At the ωB97M-V//PBE0-D3(BJ) level, the gas-phase reaction Al(EtCp)(CH3)2 → AlH(CH3)2 + cyclo[C(CHCH3)CHCHCHCH] (remark: this method missed its lab check on main-group barriers; the saddle lies below the separated products; a bond opens before this saddle, over an unknown barrier) shows an enthalpy of activation at 298 K for a single step of 173.7 kJ mol⁻¹.
According to r2SCAN + T-matrix and Boltzmann transport, P on Ga's site in β-Ga2O3 in C2/m (tetrahedral Ga site, charge +2, no free-carrier scattering, averaged over directions) (remark: this method missed its lab check on dopants that give free carriers; the defect's scattering is probably a little low) has a lattice thermal conductivity at room temperature for a defect concentration of 1 × 10¹⁷ cm⁻³ of 18.7 W/mK, a phononic thermal conductivity at room temperature with 1 × 10¹⁸ defects per cubic centimeter of 18.7 W/mK, a κ_ph (T = 300 K, n_def = 1 × 10¹⁹ cm⁻³) of 18.3 W/mK, a lattice thermal conductivity (LTC) with 1 × 10^20 defects/cm^3 at room temperature of 15.6 W/mK and a lattice thermal conductivity at room temperature for a defect concentration of 1 × 10²¹ cm⁻³ of 9.15 W/mK.
At the HSE06 level, CdMo6S8 in R-3 (r2SCAN structure) shows a ⟨v_F⟩ of 2.33 ×10⁵ m/s.
At the rev-vdW-DF2 level, SiCl(a) + H(a) → HCl(a) + Si(a) on Co(0001) (remark: this method missed its lab check; the path may rise further; only an estimate, as no saddle converged) shows an E_TS − E_IS, with the reactants adsorbed separately as the initial state of 2.96 eV.